| Compound | System | Theory | Length of the new Ge-Br bond in the product [Å] |
|---|---|---|---|
| Ge(110), with one F on each top Ge atom | etch step (*Ge)GeF3 + Br2(g) → *GeBr + GeBrF3(g) (Br2 breaking the last Ge-Ge back bond; once the site has reacted with 2 F2), 1.36 nm² cell | r2SCAN+rVV10 | 2.36 |